orthorhombic Sc1 Sn2 V1 in Pmn21, #31 by PBEsol => cell volume per atom 20.6 Å³/atom
phenacite-type Ge3N4 by PET-OMAD-S (machine-learned potential) => cell volume per atom 12.4 Å³/atom
Mg6ZnCdO8 in Cm by MACE-MPA-0 (machine-learned potential) => cell volume per atom 12.7 Å³/atom
zincblende SiGe by PBEsol => cell volume per atom 21.2 Å³/atom
trigonal Se8 Sn3 Zr1 in P-3m1, #164 by PET-MAD-S 1.6+D3(BJ) (machine-learned potential) => cell volume per atom 26.0 Å³/atom
Zn3CdTe4 in Pm-3m by r2SCAN => cell volume per atom 24.8 Å³/atom
monoclinic Al1 Cd3 Ga1 O8 Sn1 in Cm, #8 by MACE-MPA-0 (machine-learned potential) => cell volume per atom 13.0 Å³/atom
rhombohedral Al3 Cd1 In1 Mg1 S8 in R3m, #160 by PBE => cell volume per atom 20.5 Å³/atom